First-principles data

| formula | space group | theory | remark | formation energy referenced to the Fd-3m phases of Bi2Sn2O7 and Bi2Ge2O7 [meV/atom] |
|---|---|---|---|---|
| Bi4Sn3GeO14 | R-3m, no. 166 | PBE | doubtful: the cell and its end members may not have kept one structure | -0.160 |